Fe2C (Pnnm), (120) surface
functional: r2SCAN
surface energy σ: 2.12 J/m2

Sc4SiS2 (Cmcm), (130) surface
functional: r2SCAN
surface energy σ: 0.95 J/m2

CaSc2Te4 (P2/m), (10-1) surface
functional: r2SCAN+rVV10
remark: may be polar
surface energy σ: 0.58 J/m2

Nd₄Sb₃ (332) surface (I-43d)
functional: r2SCAN+rVV10
surface energy σ: 1.16 J/m2